First-principles data

## tantalum mononitride [Fm-3m], under [111] uniaxial tensile stress
r2SCAN results
remark: in r2SCAN the structure is unstable, or nearly so, even before it's strained
transverse strain perpendicular to the loading direction and to [1-10] at 45% tensile strain: -8.4 %
transverse strain perpendicular to the loading direction and to [1-10] at 47.5% tensile strain: -8.5 %
transverse strain perpendicular to the loading direction and to [1-10] at 50% tensile strain: -8.6 %
transverse strain perpendicular to the loading direction and to [1-10] at 52.5% tensile strain: -8.7 %
transverse strain perpendicular to the loading direction and to [1-10] at 55% tensile strain: -8.7 %
transverse strain perpendicular to the loading direction and to [1-10] at 57.5% tensile strain: -8.8 %

## germanium [Fd-3m], ordered alloy formed by replacing 1 out of every 2 Ge atoms with Si, electrically neutral F-43m cell of GeSi, tensile test along [111], fully relaxed apart from the imposed strain
r2SCAN results
transverse strain along [1-10] at 15% tensile strain: -1.2 %
transverse strain along [1-10] at 17.5% tensile strain: -1.3 %
transverse strain along [1-10] at 20% tensile strain: -1.4 %
transverse strain along [1-10] at 22.5% tensile strain: -1.3 %